First-principles data

[DFT-r2SCAN] RbAgF3 in Pm-3m: density of states within about 0.2 eV of the Fermi level = 0.282 states/eV per atom, shear modulus (Hill average) = 20.91 GPa, Young's modulus (Hill average) = 56.96 GPa, elastic constant C11 = 107.3 GPa, elastic constant C12 = 49.41 GPa, elastic constant C44 = 16.79 GPa
[DFT (LDA)] CaCuP in P63/mmc: volume = 17.3 Å³/atom